Calculated properties

crystal	symmetry	case	method	result
Sc₂Co₂Si	C2/c	(100) face, 12.7 Å film	r2SCAN	work function 3.68 eV
tetrapalladium sulfide	P4̄2₁c	-	r2SCAN	elastic constant C33 198.5 GPa; elastic constant C44 33.78 GPa; Poisson's ratio (Hill average) 0.383; longitudinal speed of sound in a polycrystal 4.546 km/s; transverse speed of sound in a polycrystal 1.983 km/s; elastic Debye temperature 271.0 K
SrLaNiO4	I4mm	Cd substituting for Ni, 1 in 5	r2SCAN	density of states within about 0.4 eV of the Fermi level 0.102 states/eV per atom; spin polarisation near the Fermi level 95.71 %; net spin moment of the cell 3 μB; largest spin moment on one atom 0.788 μB
BaNiGe₂	R3̄m	(112̄0) face, 6.1 Å film	PBEsol	work function 3.15 eV